Calculated properties

compound, space group, system, functional, remark, result, lab value
cubic Laves phase YIr2, -, -, r²SCAN, -, dimensionless electron–phonon coupling λ_el-ph 0.341; electron MFP at 300 K 3.831 nm, -
D022 NbPd3, -, "[001], [110] shear strain component = +1.2%", GGA-PBEsol, -, dimensionless electron–phonon coupling λ_el-ph 0.233; electron MFP at 300 K 12.09 nm, -
α-calcium, -, "[001], [110] shear strain component = +4.5%", GGA-PBEsol, doubtful, dimensionless electron–phonon coupling λ_el-ph 0.130, -
aluminum (Al), Fm-3m, at a pressure of 12 GPa, GGA-PBEsol, -, dimensionless electron–phonon coupling λ_el-ph 0.288; electron MFP at 300 K 35.62 nm, Al (Fm-3m) at ambient pressure: electron–phonon coupling constant 0.39 (crystalline state)
NaTl-type LiZn, -, "[001], [110] shear strain component = +5.4%", GGA-PBEsol, -, dimensionless electron–phonon coupling λ_el-ph 0.438; electron MFP at 300 K 11.50 nm, -
platinum (Pt), Fm-3m, "-2.4% strain along [110], no Poisson relaxation", r²SCAN, -, dimensionless electron–phonon coupling λ_el-ph 0.632; electron MFP at 300 K 5.818 nm, "unstrained Pt (Fm-3m): electron–phonon coupling constant 0.6 (empirical, from tunnelling, Tc and specific heat)"
L12 ScPd3, -, -, GGA-PBEsol, -, dimensionless electron–phonon coupling λ_el-ph 0.246; electron MFP at 300 K 14.24 nm, -
PtCu3, Pm-3m, at 12 GPa, GGA-PBEsol, doubtful, dimensionless electron–phonon coupling λ_el-ph 0.132; electron MFP at 300 K 31.03 nm, -